Simulation summary

vdW-DF2 run on Cs2PaF7 [C2/c], neutral hydrogen in an interstitial position (H(i)), 40-atom supercell finished: net spin magnetization integrated over the cell = 1 Bohr magnetons
PBEsol run on HgInPSe [R3m] finished: calculated bandgap energy = 0.00 eV
r²SCAN+rVV10 run on Hf2VTe6 [P-1], Fe substituting for V, 1 in 4 (remark: doubtful: it includes the strain energy of another functional's geometry) finished: energy of substitution = -0.96 eV
WC run on BaAg5Ga2 (010) [Immm], 11.3 Å thin film (remark: doubtful: it includes the strain energy of another functional's geometry) finished: surface energy σ = 0.97 J/m²
SCAN+rVV10 run on La3NTeSe (010) [P2_1/m], 6.3 Å thin film finished: electron work function = 2.77 eV
PET-MAD-S 1.6 (machine-learned potential) run on Ta5Cr [Cmmm], neutral vacancy on the tantalum sublattice (VTa) (site 1 of 3), supercell of 24 atoms, under tantalum-rich conditions finished: E_f = 3.89 eV
HSE06 run on MoPt5 [P-62m] finished: calculated bandgap energy = 0.00 eV
HSE06 run on Y3Sc5N8 [Cm], neutral Sc vacancy (site 1 of 5), 32-atom cell, from the pure elements (remark: doubtful: it includes the strain energy of another functional's geometry) finished: E_f = 11.46 eV
TM run on FeGa3 [P4_2/mnm], platinum substituting for gallium (PtGa) (3-fold site), 8.33% Pt-doped (remark: doubtful: the moment doesn't fit the electron count, so bands are partly filled on this k-mesh) finished: net spin magnetization integrated over the cell = 3.587 Bohr magnetons, max. atomic spin moment ms = 1.112 Bohr magnetons
PBEsol run on SrCaTi2O6 (100) [I-42m], 5.4 Å thin film finished: ionization potential = 5.65 eV
PBEsol run on TiVRhGa (110) [F-43m], 10.8 Å thin film finished: net spin moment = 0.65 Bohr magnetons per atom
HSE06 run on Nb4Pd5 [I4/mmm], neutral vacancy on the palladium sublattice (VPd) (next to 4 Nb and 8 Pd), 27-atom supercell finished: average DOS within approximately ±0.4 eV of the Fermi level = 0.585 states/eV per atom